At the r²SCAN level, BaPdAuGaSn (space group P4/nmm) shows a reflectance trough wavelength of 400 nm and a reflectivity at the bottom of the spectral dip of 37 %.
At the r²SCAN level, Y4GaAlO (space group No. 63) shows a reflectance trough wavelength of 510 nm and a reflectivity at the bottom of the spectral dip of 43 %.
At the r²SCAN level, Sc3ZrSn2N2 (space group No. 156) shows a reflectance trough wavelength of 700 nm and a reflectivity at the bottom of the spectral dip of 48 %.
At the r²SCAN level, CaPd4In6 (space group I-42m) shows a reflectance trough wavelength of 650 nm and a reflectivity at the bottom of the spectral dip of 54 %.
At the r²SCAN level, C15 lanthanum dialuminide shows a reflectance trough wavelength of 630 nm and a reflectivity at the bottom of the spectral dip of 57 %.
According to r²SCAN, Ti2NbPd8 (space group No. 12) has a reflectance trough wavelength of 510 nm and a reflectivity at the bottom of the spectral dip of 55 %.
At the r²SCAN level, Rb2Au2Sn (space group No. 15) shows a reflectance trough wavelength of 690 nm and a reflectivity at the bottom of the spectral dip of 45 %.
At the r²SCAN level, Sr2AgZnN (space group No. 11) shows a reflectance trough wavelength of 600 nm and a reflectivity at the bottom of the spectral dip of 30 %.